Simulation summary

compound & symmetry & case & functional & nearest-neighbour distance of Mn in the bulk, charge state -1 [Å] & Lowdin charge of Mn, bulk defect in charge state -1 [e] & local magnetic moment of Mn in the bulk host, charge state -1 (Hirshfeld partitioning) [μ_B] \\
\hline
cubic InP (indium(III) phosphide) & F-43m, no. 216 & Mn on In's site at the P core of the perfect 60° dislocation, Burgers vector 1/2⟨110⟩, line along ⟨110⟩, glide plane (111), core structure: glide set, with a 5/7 ring and a single period, one defect per 16.7 Å of line & r2SCAN & 2.46 & 1.09 & 4.35 \\